| Crystal | Symmetry | Method | Remark | Energy relative to the composition-weighted average of In₂Ge₂O₇ and Al₂Ge₂O₇ in their Fd3̄m forms [meV per atom] |
|---|---|---|---|---|
| AlIn₃Ge₄O₁₄ | No. 166 | hybrid DFT (HSE06) | doubtful: the cell and its end members may not have kept one structure | -6.088 |